Calculations on CMn₃N (I4mm, #107) with r2SCAN yield a ferromagnetic stabilization energy at fixed geometry of -186.3 meV per magnetic atom, a shift in FM stabilisation energy relative to antiparallel order for each 1% of volume expansion of -4.36 meV per magnetic atom, an excess volume ΔV/V of the FM configuration over the antiparallel configuration of -2.69 % and a ferromagnetic moment size normalised to that in the antiparallel configuration of 0.96.

Calculations on F₈Li₇Na (Fm3̄m, #225) with HSE06 yield a ΔEf of -3.00 eV/atom.

With r2SCAN, we obtain for Ir₃Lu₅ (P6₃/mcm, #193) a total magnetic moment per atom of 0.00 μ_B/atom.

Calculations on Be₁₅Cu₂Sc₂ (R3̄m, #166) with r2SCAN yield a total magnetic moment per atom of 0.00 μ_B/atom.